DFT results

Formula & Symmetry & Case & Theory & Remark & Result \\
\hline
Cr3C2N & P-62m & - & DFT (PBE) & doubtful & density of states within about 0.2 eV of the Fermi level 0.405 states/eV per atom \\
CoNiSnSi & P4mm & -1.5% (001) biaxial strain, out-of-plane dimension fixed & DFT-LDA & - & mean Fermi velocity 3.597 10⁵ m/s; energy relative to the unstrained cell 7.029 meV/atom; mean in-plane stress, positive in tension -5.785 GPa \\
Ba$_2$PbZr$_3$O$_9$ & P4/mmm & - & MACE-MPA-0 (machine-learned potential) & - & elastic constant C44 67.33 GPa; Poisson's ratio (Hill average) 0.280; longitudinal speed of sound in a polycrystal 6.312 km/s; transverse speed of sound in a polycrystal 3.490 km/s; elastic Debye temperature 466.7 K \\
Y$_3$TlP$_4$ & Pm-3m & - & PET-MAD-S 1.6 (machine-learned potential) & - & bulk modulus 76 GPa \\
NiAuSn$_8$ & C222 & - & optB88-vdW & - & density of states within about 0.2 eV of the Fermi level 0.381 states/eV per atom \\
In$_3$GaAl$_2$N$_6$ & P3m1 & +1.5% (10-10) biaxial strain, out-of-plane dimension fixed & PET-OMat-S (machine-learned potential) & - & energy relative to the unstrained cell 6.449 meV/atom; mean in-plane stress, positive in tension 4.928 GPa \\
half-Heusler ZrNiGe & F-43m & - & DFT (PBE) & - & formation energy -0.78 eV per atom \\
SnGe3Si2N8 & Pm & -1.5% uniaxial strain along [100] & MACE-MPA-0 (machine-learned potential) & - & energy relative to the unstrained cell 1.244 meV/atom; uniaxial stress, positive in tension -2.086 GPa \\